We ran r2SCAN meta-GGA on Cu on Si's site in 4H-SiC (P63mc) (on the hexagonal site of Si, net spin 3 μB at charge 0 and 2 μB at charge -1) (remark: from an extrapolated curve; such barriers missed their lab check, and real ones can be far lower) and found that its classical electron trapping barrier from configuration-coordinate potential energy curves, defect charge 0 before capture is 1.81 eV.
When an interstitial Co atom in zinc-blende Si₀.₅Ge₀.₅ (F-43m) (ordered-alloy cell, N↑ − N↓ equivalent to 2 μB with defect charge +1 and 3 μB with defect charge 0) is calculated with HISS (remark: such barriers missed their lab check, and real ones can be far lower), the classical electron trapping barrier from configuration-coordinate potential energy curves, defect charge +1 before capture is 0.11 eV and the electron capture barrier from Marcus theory (initial charge state +1) is 0.09 eV.
We ran HISS on N on Si's site in beta-Si3N4 (P63/m) (net spin 0 μB at charge -3 and 1 μB at charge -4, in a metastable form at charge -3) (remark: a lower electronic state was found; one charge is never the lowest (negative U); the same atoms are lower as another defect; an unsure charge correction; one vibration describes it poorly; such barriers missed their lab check, and real ones can be far lower) and found that its classical electron trapping barrier from configuration-coordinate potential energy curves, defect charge -3 before capture is 0.40 eV.
When Si at the Hf position in monoclinic hafnium(IV) oxide (net magnetization 0 μB (q = 0), 1 μB (q = -1), metastable geometry for q = 0) is calculated with r2SCAN meta-GGA (remark: one vibration describes it poorly; from an extrapolated curve; such barriers missed their lab check, and real ones can be far lower), the classical electron trapping barrier from configuration-coordinate potential energy curves, defect charge 0 before capture is 0.44 eV and the electron capture barrier from Marcus theory (initial charge state 0) is 0.22 eV.
When a vacancy of In in InGaZnO4 (P2/m) (with its cations ordered, on the In site with 6 O neighbours at a mean 2.19 Å, net spin 2 μB at charge -1 and 1 μB at charge -2) is calculated with HISS (remark: one charge is never the lowest (negative U); such barriers missed their lab check, and real ones can be far lower), the classical electron trapping barrier from configuration-coordinate potential energy curves, defect charge -1 before capture is 0.11 eV, the electron capture barrier from Marcus theory (initial charge state -1) is 0.13 eV and the hole capture barrier from Marcus theory (initial charge state -2) is 0.06 eV.
We ran HSE06 hybrid DFT on Os at the Zr position in m-zirconium(IV) oxide (M_tot = 3 μ_B at q = +1, M_tot = 2 μ_B at q = 0) (remark: the host also self-traps holes; such barriers missed their lab check, and real ones can be far lower) and found that its classical barrier for hole capture at charge state 0 (configuration-coordinate diagram) is 1.23 eV and its hole capture barrier from Marcus theory (initial charge state 0) is 1.09 eV.
When Pt on Si's site next to interstitial Na in diamond cubic Si (Fd-3m) (net spin 0 μB at charge +1 and 1 μB at charge 0) is calculated with r2SCAN meta-GGA (remark: the spin is unsure; the carrier changes its orbital on the way; from an extrapolated curve; such barriers missed their lab check, and real ones can be far lower), the classical electron trapping barrier from configuration-coordinate potential energy curves, defect charge +1 before capture is 0.31 eV.
When Y at the Si position in alpha-quartz silicon(IV) oxide (P3₂21) (M_tot = 2 μ_B at q = +1, M_tot = 1 μ_B at q = 0) is calculated with DD-r2SCAN (remark: it has rearranged away from the named sites; the same atoms are lower as another defect; from an extrapolated curve; such barriers missed their lab check, and real ones can be far lower), the classical barrier for hole capture at charge state 0 (configuration-coordinate diagram) is 0.22 eV.